Formula & Space group & System & Method & Remark & Result \\
\hline
bare Ge(100)-p(2×2) surface with asymmetric dimers & - & one impact of a neutral 25 eV Ar atom, incident along the normal, aimed at a point 0.1 Å from the highest Ge atom, on a line that passes 0.10 Å from Ge at the top and 1.87 Å from Ge 1.6 Å below the top, slab at 0 K, depths below the host's highest atom, negative above it & r2SCAN molecular dynamics & one trajectory, not a mean & kinetic energy of the slab (at 1.2 fs) 0.00 eV; kinetic energy of the slab (at 7.1 fs) 0.00 eV; kinetic energy of the slab (at 13.1 fs) 0.00 eV; kinetic energy of the slab (at 19.2 fs) 0.11 eV; kinetic energy of the slab (at 26.6 fs) 5.24 eV; kinetic energy of the slab (at 31.3 fs) 16.24 eV \\
amorphous Ga$_2$O$_3$ (a-Ga$_2$O$_3$) & - & O atom (bonded to 3 Ga; 3.08 Å from the defect) at an O vacancy (charge +2; the missing O was bonded to 3 Ga; nearest metals Ga at 1.9 Å, Ga at 1.9 Å, Ga at 2.0 Å, Ga at 3.1 Å and Ga at 3.2 Å) & r2SCAN meta-GGA & not checked against measurements; a learned potential made the glass; without the cell's charged background, about 0.2 eV higher per unit of positive charge; with the core hole its sign may differ & initial-state O 1s binding-energy shift (relative to its element's mean in the defect-free film) -0.52 eV; initial-state O 1s binding-energy shift (relative to the same atom without the defect) -0.18 eV \\
bixbyite In$_2$O$_3$ & Ia-3 & complex formed by magnesium incorporated on the indium sublattice and magnesium incorporated on the indium sublattice (Mg$_{\mathrm{In}}$–Mg$_{\mathrm{In}}$), charge -1, spin 1/2, on the In site with 6 O at a mean 2.18 Å and the In site with 6 O at a mean 2.19 Å, about C1 symmetry, nucleus: Mg with 6 O at 2.10 to 2.18 Å, part of the defect, 2.1 Å from the atom with the most spin & DD-PBE0 on HSE06 geometries & this charge is never the stable one & net spin on the atom (in its Voronoi cell) -0.007 electrons \\
gaseous Ga(CF3)3 & - & name: tris(trifluoromethyl)gallium & binary-encounter-Bethe (BEB) theory on G0W0 levels//ωB97X-D3(BJ) & not checked against measurements & total electron-impact ionization cross section at 200 eV 16.2 Å²; total electron-impact ionization cross section at 500 eV 11.0 Å²; total electron-impact ionization cross section at 1000 eV 7.12 Å² \\
α-Al$_2$O$_3$ & R-3c & complex formed by nitrogen incorporated on the oxygen sublattice and hafnium incorporated on the aluminum sublattice (N$_{\mathrm{O}}$–Hf$_{\mathrm{Al}}$), charge -1, spin 1/2, about C1 symmetry, nucleus: Al with 6 O at 1.81 to 1.99 Å, 3.58 Å from the atom with the most spin & PBEsol on HSE06 geometries & - & quadrupole coupling eQVzz/h of ²⁷Al -3.93 MHz; net spin on the atom (in its Voronoi cell) 0.006 electrons \\
bulk GaAs (F-43m) in which 1.56% of the gallium sites are occupied by mercury (impurity density 3.4×10²⁰ cm⁻³) & - & periodic array of neutral dopants, at the undoped r2SCAN lattice, no spin-orbit coupling & LAK on r2SCAN geometries & not checked against measurements & band velocity relative to the undoped band's (corrected for the array's band folding, at the Fermi surface) 0.89; spectral weight kept by the unfolded band (at the Fermi surface) 72 %; share of the band on Hg (at the Fermi surface) 6.1 %; share of the band on the replaced atom before doping (at the Fermi surface) 0.4 % \\
neutral aqueous hydrolysis of Ga(OH)$_2$(H$_2$O)–PH$_2$ (a cluster mimicking GaP) at the Ga–P bond & - & 6 further explicit waters, in pure water, hydrolysis & ωB97M-V/SMD//B3LYP-D4 & this method missed its lab check; in ωB97M-V/SMD it lies below a neighboring minimum, so is no barrier from that side; includes the metal's uptake of water; the metal may hold too few waters & Gibbs energy of the second transition state relative to the separated reactants (Ga-P breaks, 25 °C) -4.9 kJ/mol \\
indium zinc oxide (amorphous, 1 In per 2 Zn) & - & Zn atom (bonded to 4 O; 3.77 Å from the defect) at interstitial H (charge -1; as a hydroxyl; nearest metals Zn at 2.2 Å, Zn at 2.2 Å, Zn at 2.6 Å, In at 2.7 Å and In at 2.9 Å) & r2SCAN meta-GGA & not checked against measurements; a learned potential made the glass; it may ionize in a larger cell; metals trap two of the electrons, and in HSE06 such forms are almost never as stable as charge +1; without the cell's charged background, about 0.2 eV higher per unit of positive charge; with the core hole its sign may differ & initial-state Zn 1s binding-energy shift (relative to its element's mean in the defect-free film) -0.18 eV; initial-state Zn 1s binding-energy shift (relative to the same atom without the defect) -0.34 eV \\